Simulation summary

Al_5 on F-terminated TiN(111), F filling every site of the next N layer, unreacted adsorbed state
functional: RPBE
remark: the same calculation in r2SCAN+rVV10 missed its lab check; a lower flat form between the capping groups may have been missed; a larger cell may hold a lower, longer shape; rests on an intact structure that is metastable against reacting with the surface; an idealized termination
energy of the heaped or upright form less the flat-lying form: -0.03 eV